- Ti3ON (R3c): r2SCAN formation enthalpy -1.95 eV atom⁻¹
- KTbSe4 (P4/nbm): r²SCAN+rVV10 formation enthalpy -1.38 eV atom⁻¹
- Fe3C (P6322): r2SCAN formation enthalpy 0.15 eV atom⁻¹; vs measured: Fe3C (Pnma): formation enthalpy 25.1 kJ/mol (298 K)
- monoclinic Pb16Ti7SnO32 (Cm, monoclinic): r²SCANh formation enthalpy -1.97 eV atom⁻¹
- CoOs7 (P-6m2): r2SCAN formation enthalpy 0.08 eV atom⁻¹
- Ba4MnRe2O12 (R-3m): r2SCAN formation enthalpy -2.56 eV atom⁻¹
- triclinic MgZr6N (P-1, triclinic): r2SCAN formation enthalpy -0.43 eV atom⁻¹
- In17ReSe27 (P1): r²SCAN+rVV10 formation enthalpy -0.62 eV atom⁻¹
- rhombohedral Tb4HgS2 (R-3m, rhombohedral): r2SCAN formation enthalpy -1.44 eV atom⁻¹
- tetragonal CdZn4Te5 (I-4, tetragonal): r2SCAN formation enthalpy -0.56 eV atom⁻¹
- tetragonal SrLa2Se4 (I-42d, tetragonal): HSE06 formation enthalpy -2.29 eV atom⁻¹
- AgTe2 (C2/m): r²SCAN+rVV10 formation enthalpy 0.01 eV atom⁻¹
- Sc2InS4 (Fd-3m): r2SCAN formation enthalpy -1.71 eV atom⁻¹
- monoclinic Ba8NiNb7O28 (Cm, monoclinic): r2SCAN formation enthalpy -2.85 eV atom⁻¹
- NaCl-type gallium mononitride, treated as non-magnetic: r2SCAN formation enthalpy -0.18 eV atom⁻¹; vs measured: GaN (P63mc): formation enthalpy -37.7 kcal/mol (standard heat of formation extracted from N2 equilibrium pressure curve, equilibrium N2 pressure)
- monoclinic VSi2O6 (C2/c, monoclinic): r²SCAN+U formation enthalpy -2.84 eV atom⁻¹